crystal, symmetry, case, theory, remark, surface energy [J/m²], experiment
monoclinic HfO2, P21/c, "(010) surface, 10.4 Å film", MACE-MPA-0 (machine-learned potential), -, 2.38, -
α-Zr, -, "(0001) surface, d_slab = 7.8 Å", GGA-PBEsol, doubtful: it includes the strain energy of another functional's geometry, 1.78, "Zr (α (hcp), P63/mmc): mean surface energy = 1.9 J/m²"
NaO2, Pnnm, "(010) surface, 13.9 Å film", GGA-PBEsol, -, 0.37, -
α-AlH3, -, "(11-20) surface, d_slab = 9.0 Å", PET-MAD-S 1.6 (machine-learned potential), -, 0.68, -
Cu2Sb-type MnAlGe, -, "(100) surface, d_slab = 9.6 Å", GGA-PBE, doubtful: it includes the strain energy of another functional's geometry, 1.37, -
CoNiSi4, R-3m, "(11-20) surface, d_slab = 7.5 Å", rev-vdW-DF2, doubtful: it includes the strain energy of another functional's geometry, 1.70, -
ordered Ta0.5Nb0.5N, P-6m2, "(11-20) surface, d_slab = 5.9 Å", GGA-PBE, doubtful: it includes the strain energy of another functional's geometry, 2.83, -
hcp Rh, P63/mmc, "(0001) surface, d_slab = 10.8 Å", MACE-MPA-0 (machine-learned potential), -, 1.83, -
LiAg2, P2/m, "(001) surface, d_slab = 20.7 Å", MACE-MPA-0 (machine-learned potential), -, 0.71, -
WMo, Imma, "(001) surface, 13.3 Å film", PET-OMat-S (machine-learned potential), -, 3.00, -
VMoCo2Si2, Pmn21, "(100) surface, 5.3 Å film", PET-OMat-S (machine-learned potential), -, 2.83, -
NbVO5, Cm, "(010) surface, 7.4 Å film", r²SCAN, -, 0.52, -